First-principles data

Q: What does DFT (PBEsol) give for half-Heusler MgCuSb (F-43m, No. 216)?
A: The DOS within ~0.2 eV of EF is 0.146 states/eV per atom.

Q: What does DFT (r2SCAN) give for tetragonal Pb7Bi3O2 (I4/mmm, No. 139) (remark: without LO-TO splitting)?
A: The highest optical phonon frequency at Γ is 225 1/cm.

Task: estimate the DFT (LDA) result for rhombohedral ordered Cs0.5K0.5O4Br0.5Cl0.5 (R3m, No. 160).
Answer: ΔHf -0.80 eV atom⁻¹

Task: estimate the DFT (PBEsol) result for tetragonal La2FeIn (P4/mmm, No. 123).
Answer: ΔHf -0.07 eV atom⁻¹

Task: estimate the DFT (r2SCAN) result for hexagonal WNi3 (P6_3/mmc, No. 194).
Answer: reflectivity at 589 nm 64.25 %, index of refraction at 589 nm 5.198, optical extinction coefficient at a wavelength of 589 nm 4.444, index of refraction at 193 nm 1.149 and optical extinction coefficient at a wavelength of 193 nm 2.264

Task: estimate the hybrid DFT (HSE06) result for Rb2YBiS4 (P2/m).
Answer: ΔHf -1.43 eV atom⁻¹

Q: What does hybrid DFT (HSE06) give for tetragonal TaAu6Sb (P4/mmm, No. 123)?
A: The volume is 18.6 A^3/atom.

Task: estimate the DFT (PBEsol) result for RuNi3Al4 (P4/mmm).
Answer: ΔHf -0.69 eV atom⁻¹